Computed values

WS<sub>3</sub> [P-42<sub>1</sub>m, #113]
functional: optB88-vdW
remark: doubtful: it includes the strain energy of another functional's geometry
relative total energy (P6/mmm phase taken as zero): -154.3 meV/atom

ReO3-type WO<sub>3</sub>
functional: LAK
relative total energy (P6/mmm phase taken as zero): -11.06 meV/atom